According to Stillinger-Weber (force field), Cd2Hg2SSe3 [P3m1] (remark: without LO-TO splitting) has a highest zone-center phonon of 353 cm-1.
According to GGA-PBEsol, cotunnite (lead chloride) (strained +0.75% in shear between [010] and [100]) (remark: without LO-TO splitting) has a highest zone-center phonon of 219 cm-1.
At the HSE03 level, Fe2CoGe [P4/mmm] (remark: doubtful; without LO-TO splitting) shows a highest zone-center phonon of 272 cm-1.
According to GGA-PBEsol, ordered Hf0.5Zr0.5IrCoIn [P-4m2] (remark: without LO-TO splitting) has a highest zone-center phonon of 224 cm-1.
According to GGA-PBEsol, FeAlSn [I4mm] (remark: without LO-TO splitting) has a highest zone-center phonon of 361 cm-1.
According to PET-OMAD-S (machine-learned potential), La4SnTe4 [C2/m] (remark: without LO-TO splitting) has a highest zone-center phonon of 139 cm-1.
According to r²SCAN, HgMg2Te3 [Imm2] (remark: without LO-TO splitting) has a highest zone-center phonon of 254 cm-1.
At the CHGNet 0.3.0 (machine-learned potential) level, YPt2Ge2 [P4/nmm] (at 6 GPa) (remark: without LO-TO splitting) shows a highest zone-center phonon of 233 cm-1.
At the GGA-PBEsol level, UPdSb [P63/mmc] (remark: doubtful: this method may have relaxed the cell to another structure than the given one; without LO-TO splitting) shows a highest zone-center phonon of 157 cm-1.
At the GGA-PBEsol level, AuAg4In [Cmmm] (remark: without LO-TO splitting) shows a highest zone-center phonon of 162 cm-1.
According to GGA-PBEsol, ordered Mg0.5Hg0.5S0.75Se0.25 [R3m] (remark: without LO-TO splitting) has a highest zone-center phonon of 356 cm-1.
According to PET-MAD-S 1.6 (machine-learned potential), PbSn2HgTe4 [Cmmm] (remark: without LO-TO splitting) has a highest zone-center phonon of 114 cm-1.
At the rVV10 level, Co2Ga2Se5 [P-3m1] (remark: without LO-TO splitting) shows a highest zone-center phonon of 277 cm-1.
At the GGA-PBEsol level, ordered Hf0.5Zr0.5 [P-6m2] (+3% equibiaxial strain in (0001)) (remark: without LO-TO splitting) shows a highest zone-center phonon of 145 cm-1.
According to GGA-PBEsol, NiRuGe2 [P21/m] (remark: without LO-TO splitting) has a highest zone-center phonon of 281 cm-1.
At the MACE-MPA-0 (machine-learned potential) level, KNaNpCl6 [Cm] (remark: without LO-TO splitting) shows a highest zone-center phonon of 274 cm-1.
According to GFN1-xTB (tight binding), RePd12 [Im-3] (remark: without LO-TO splitting) has a highest zone-center phonon of 188 cm-1.
At the MACE-MPA-0 (machine-learned potential) level, Au3PO4 [P-43m] (remark: without LO-TO splitting) shows a highest zone-center phonon of 844 cm-1.
According to MACE-MPA-0 (machine-learned potential), Sr2AuAsO6 [C2/m] (remark: without LO-TO splitting) has a highest zone-center phonon of 641 cm-1.
At the MACE-MPA-0 (machine-learned potential) level, La4AgPdSn8 [Cm] (remark: without LO-TO splitting) shows a highest zone-center phonon of 198 cm-1.
According to PET-OMat-S (machine-learned potential), TaRuCo2 [I4/mmm] (remark: without LO-TO splitting) has a highest zone-center phonon of 235 cm-1.
According to GGA-PBEsol, AgBC4As4 [P-43m] (remark: without LO-TO splitting) has a highest zone-center phonon of 1331 cm-1.
According to HSE06, GdBi2O4Cl [P4/mmm] (-2% equibiaxial strain in (001)) (remark: without LO-TO splitting) has a highest zone-center phonon of 570 cm-1.
According to GFN1-xTB (tight binding), RuIr7 [Fm-3m] (remark: without LO-TO splitting) has a highest zone-center phonon of 125 cm-1.
According to SevenNet-0 (machine-learned potential), Sr5Pd [P4/mmm] (remark: without LO-TO splitting) has a highest zone-center phonon of 110 cm-1.
At the PET-OMat-S (machine-learned potential) level, ordered CdPbS0.5SeTe0.5 [Amm2] (remark: without LO-TO splitting) shows a highest zone-center phonon of 173 cm-1.
According to GGA-PBEsol, VMoCr2C2 [Pm] (remark: without LO-TO splitting) has a highest zone-center phonon of 762 cm-1.
According to GGA-PBEsol, WAs4 [C2/c] (remark: without LO-TO splitting) has a highest zone-center phonon of 298 cm-1.
At the r²SCAN+D3(BJ) level, C9H8BrNO [P-1] (at 2 GPa) (remark: without LO-TO splitting) shows a highest zone-center phonon of 3233 cm-1.
According to PET-OMAD-S+D3(BJ) (machine-learned potential), HgZn2S2Se [R3m] (remark: without LO-TO splitting) has a highest zone-center phonon of 325 cm-1.
At the PET-OMat-S (machine-learned potential) level, CoAu2CuIn2 [P3m1] (remark: without LO-TO splitting) shows a highest zone-center phonon of 158 cm-1.
According to PET-MAD-S 1.6 (machine-learned potential), Be2ZnSSe2 [Cmc21] (remark: without LO-TO splitting) has a highest zone-center phonon of 549 cm-1.